We ran PET-OMat-S (machine-learned potential) on CsRbAgInCl6 (#216) (remark: doubtful: the cell and its end members may not have kept one structure) and found that its mixing enthalpy with respect to Fm-3m Cs2AgInCl6 and Fm-3m Rb2AgInCl6 is 0.549 meV/atom.